First-principles data

formula & case & functional & remark & ¹⁷O quadrupole coupling constant (C_Q) [MHz] \\
\hline
amorphous InGaZnO4 & O atom (bonded to 1 In, 2 Ga and 1 Zn at 1.87 to 2.27 Å), defect-free, melt-quenched sample 6 & LAK on r2SCAN geometries & such values missed their lab check; a learned potential made the glass & 2.66 \\